{"formula": "trimethylsilylated α-cristobalite SiO₂(101) with 2.4 OSiMe3 and 2.4 OH per nm²", "case": "etch step (*O)Si(CH3)3 + HF(g) + NH3(g) → *OH + NH3(g) + SiF(CH3)3(g) (HF breaking the last Si-O back bond, with NH3 as the proton's relay), surface area of 1.63 nm² per cell", "xc": "transition-state theory on HSE06-D3(BJ)//r2SCAN+rVV10", "remark": "r2SCAN+rVV10 missed its lab check on barriers", "log10 of the surface reaction rate constant in s⁻¹ at 25 °C, from the adsorbed state": -9.9, "log10 of the surface reaction rate constant in s⁻¹ at 250 °C, from the adsorbed state": -0.3, "log10 of the surface reaction rate constant in s⁻¹ at 600 °C, from the adsorbed state": 4.8}
{"formula": "a-In-W-Zn-O (In:W:Zn = 3:1:2) containing an H_i defect", "case": "mean value over the sites", "xc": "DD-PBE0 + transition-state theory with r2SCAN prefactors", "remark": "a learned potential made the glass; not checked against measurements; in r2SCAN it would probably ionise first at some sites", "log10 of the hop rate (s⁻¹) for the lowest-barrier H jump between metal atoms, charge state -1, 100 °C": 1.1, "log10 of the hop rate (s⁻¹) for the lowest-barrier H jump between metal atoms, charge state -1, 250 °C": 4.5, "log10 of the hop rate (s⁻¹) for the lowest-barrier H jump between metal atoms, charge state -1, 400 °C": 6.4}
{"formula": "reaction Mo(cyclo[CCHCHCHCH])CpCl2* → MoCpCl2* + cyclo[CCHCHCHCH]* on Mo(110)", "xc": "harmonic transition-state theory on RPBE//rev-vdW-DF2", "remark": "an adsorbate's ring lies on the surface, and has nearly left its metal", "log10 of the rate constant of the forward reaction in s⁻¹ at 200 °C": 2.7, "log10 of the rate constant of the forward reaction in s⁻¹ at 300 °C": 4.5, "log10 of the rate constant of the forward reaction in s⁻¹ at 400 °C": 5.7}
{"formula": "clean Au(111)", "case": "reaction SiH2Cl2 → SiH2Cl* + Cl* (dissociative adsorption), A = 1.16 nm² per surface cell", "xc": "transition-state theory on RPBE//r2SCAN+rVV10", "remark": "r2SCAN+rVV10 missed its lab check on barriers; a lower path may exist", "log10 of the rate in s⁻¹ per unoccupied site for gas-phase reactant at 1 Torr crossing the barrier at 100 °C": -25.3, "log10 of the rate in s⁻¹ per unoccupied site for gas-phase reactant at 1 Torr crossing the barrier at 200 °C": -19.7, "log10 of the rate in s⁻¹ per unoccupied site for gas-phase reactant at 1 Torr crossing the barrier at 300 °C": -16.0, "log10 of the rate in s⁻¹ per unoccupied site for gas-phase reactant at 1 Torr crossing the barrier at 400 °C": -13.4}
{"formula": "clean W(110)", "case": "Zr atom (bonded to 3 N, H and 2 C, and to W of the surface) of intact adsorbed ZrCp(NMe2)3, surface concentration Γ = 0.88 nm⁻²", "xc": "r2SCAN on r2SCAN+rVV10 geometries", "remark": "partly dissociated, with a bond stretched by over 18%", "Zr Bader charge (ground state) [e]": 2.13, "final-state partial charge on Zr from Bader analysis, including the charge of the core hole [e]": 1.81, "screening electrons gained by the adsorbate with the core hole (Bader count, which overstates charge transfer)": 1.09}
{"formula": "single Ga atom adsorbed on Pt(111)", "xc": "transition-state theory on RPBE with r2SCAN+rVV10's prefactor", "remark": "the same calculation in r2SCAN+rVV10 missed its lab check on barriers", "jump rate per path along the easiest diffusion direction at 25 °C [s⁻¹]": 1.4e+10, "jump rate per path along the easiest diffusion direction at 100 °C [s⁻¹]": 4.1e+10}
{"formula": "amorphous oxide of In and Zn in the atomic ratio 5:1", "case": "O atom (bonded to 4 In; 2.44 Å from the defect) at an O vacancy holding one H (charge +1; as H on metal; the missing O was bonded to 4 In; nearest metals In at 2.0 Å, In at 2.4 Å, In at 2.5 Å, In at 2.7 Å and Zn at 3.1 Å)", "xc": "r2SCAN", "remark": "such values missed their lab check; a learned potential made the glass", "nuclear quadrupole coupling constant C_Q of ¹⁷O [MHz]": 2.39, "ηQ": 0.20}
{"formula": "gaseous CaH", "case": "name: calcium monohydride", "xc": "binary-encounter-Bethe (BEB) theory on G0W0 levels//ωB97X-D3(BJ)", "remark": "not checked against measurements", "total cross section for ionization by electron impact at 50 eV [Å²]": 6.22, "total cross section for ionization by electron impact at 70 eV [Å²]": 5.51, "total cross section for ionization by electron impact at 100 eV [Å²]": 4.63, "total cross section for ionization by electron impact at 200 eV [Å²]": 3.02, "total cross section for ionization by electron impact at 500 eV [Å²]": 1.53, "total cross section for ionization by electron impact at 1000 eV [Å²]": 0.875}